Computed values

crystal & case & functional & remark & A_iso(¹⁷O) [MHz] & smallest-magnitude principal value of the ¹⁷O hyperfine tensor [MHz] & ¹⁷O HFC tensor principal value of intermediate magnitude [MHz] & ¹⁷O HFC tensor principal value of greatest magnitude [MHz] \\
\hline
InGaZnO₄ in the amorphous phase & O atom (neighbours Ga at 1.85 Å (which has 4 O), In at 2.12 Å (5 O), In at 2.19 Å (4 O); 3.22 Å from the defect) at an O vacancy (charge +1; the missing O was bonded to 1 In and 3 Zn; nearest metals Zn at 1.9 Å, Zn at 2.0 Å, In at 2.2 Å, Zn at 2.4 Å and Ga at 3.4 Å) & HSE06 on r²SCAN geometries & not checked against measurements; a learned potential made the glass; it may ionize in a larger cell; this form is never the stable one in HSE06 & -113 & -105 & -105 & -129 \\